Calculated properties

## crystalline InGaZnO4 (R3m) at a substitutional Ti doping level of 1.4×10²¹/cm³ (Ga-site fraction 11.1%), host crystal with unmixed Ga and Zn layers at its undoped r2SCAN lattice constants, regularly spaced neutral dopants, without spin-orbit effects
TASK on r2SCAN geometries results
remark: not checked against measurements; one dopant per cell can't show mixed charge states; dopant states pin the Fermi level, so the carrier count is an estimate
free-electron count per dopant: 0.80

## CH2C(O)O* dissociation into CH2* and CO2* on Co(0001)
rev-vdW-DF2 results
remark: not checked against measurements
reaction energy with each species adsorbed separately: 0.32 eV

## clean molybdenum (110) surface, ordered monolayer of the amine C18H39N (R-NH2 → RNH2*, R = octadecyl), molecular coverage 3.58 nm⁻², 1 per periodic cell
BEEF-vdW on rev-vdW-DF2 geometries results
remark: this kind of calculation missed its lab check; such changes were mostly too negative
work function shift ΔΦ on coating: -2.19 eV

## hydroxylated ZrO2(-111) in the monoclinic phase, with 4.5 bridging OH/nm², reaction Ru(tmm)(CO)3 → Ru(tmm)(CO)2* + CO (Ru(tmm)(CO)3 = tricarbonyl(trimethylenemethane)ruthenium) at a full inhibitor layer of aniline (bound by aniline + OH* → C6H6N* + H2O; 2.3 per nm²), lateral cell area: 1.33 nm²
r2SCAN+rVV10 results
remark: not checked against measurements; other bonds change too
reaction energy between isolated reactants and isolated products: 0.53 eV